Calculated properties

compound	symmetry	system	functional	remark	result
orthorhombic CaSiSr	Pnma	gap: HSE06, wavelength: 589, thickness: 500	r²SCAN	-	calculated Kane energy parameter of the lowest vertical band-to-band transition 2.03 eV
orthorhombic CuMn2Se3	Cmc21	-	r2SCAN+rVV10	-	net spin moment 1.50 μ_B/atom
cubic BrCl3Tl4	Im-3m	-	a fit to the RPA's screening (on r2SCAN's bands)	-	inverse screening radius 1.21 Å⁻¹
orthorhombic K2RuS2	Immm	-	r²SCAN	-	formation energy -0.82 eV per atom
cadmium germanium diphosphide chalcopyrite	-	-	DD-RSH-CAM with spin-orbit coupling	-	calculated DD-RSH-CAM direct–fundamental gap difference E_g,dir − E_g 0.00 eV
monoclinic Al3GaRu2	C2	-	r²SCAN	-	net spin moment 0.00 μ_B/atom
triclinic BO6PSi	P1	-	r²SCAN	-	formation energy -2.61 eV per atom
trigonal In4Pd5	P-3m1	-	r²SCAN	-	net spin moment 0.00 μ_B/atom
RbAu	Pm-3m	-	r²SCAN	-	formation energy -0.30 eV per atom
LaBiS3	Pnma	-	GGA-PBE	-	net spin moment 0.00 μ_B/atom
triclinic BiNa3O5Sr	P-1	-	r²SCAN	-	net spin moment 0.00 μ_B/atom
tetragonal F7KTi2	I4/mmm	-	r2SCAN+U	-	net spin moment 0.00 μ_B/atom
tetragonal H3NY2	I-42d	-	r²SCAN	-	net spin moment 0.00 μ_B/atom
rhombohedral Ni3Si2Te4	R-3m	-	r2SCAN+rVV10	-	occupied Ni d-band center -3.01 eV
TiVS2	P-6m2	-	r²SCAN	-	formation energy -1.32 eV per atom
monoclinic Co2CrLiO4	C2/c	-	r2SCAN+U	-	formation energy -1.78 eV per atom
RaTe	Fm-3m	-	r²SCAN	-	V/N 47.9 Å³ per atom
orthorhombic CoScSi2	Cmcm	-	r²SCAN	-	elastic shear modulus 98 GPa; Young's modulus (Y) 242 GPa
trigonal Co2Ni4Sn3Ti3	P-3m1	-	r²SCAN	-	density 8.40 g/cm³; energy above the lowest-energy combination of other phases 62 meV per atom; cohesive energy per atom 4.71 eV per atom; total DOS at the Fermi energy 0.34 per eV per atom
rhombohedral CsS2Tm	R-3m	-	HSE	4f levels left out	calculated smallest valence-to-conduction band separation at the same k-point 3.61 eV
monoclinic chromium(II) pyrophosphate	C2/m	compare: mixture	RPBE against the same mixture	-	E_RPBE(compound) − E_RPBE(competing-phase mixture) 51 meV per atom
orthorhombic beryllium dihydroxide	P212121	-	r2SCAN+rVV10	-	net spin moment 0.00 μ_B/atom
rhombohedral CaGdN5Ti3	R3m	-	r²SCAN	-	formation energy -1.72 eV per atom
Cs3NiO2(O2)2	C2/m	-	r2SCAN+U	-	formation energy -1.08 eV per atom